monoclinic InAl2GaAs2Sb2 in No. 6, biaxial ε∥ = -0.75%, (010) plane
functional: DFT (r2SCAN)
volume: 27.0 Å³/atom

trigonal HfMoS3Te in No. 156
functional: optPBE-vdW
volume: 22.5 Å³/atom

CuPt-ordered GaSb0.5As0.5, superlattice with 1/1 periodicity
functional: DFT (r2SCAN)
volume: 25.8 Å³/atom

tetragonal HfTiSi in No. 139
functional: r²SCAN+SOC
volume: 17.0 Å³/atom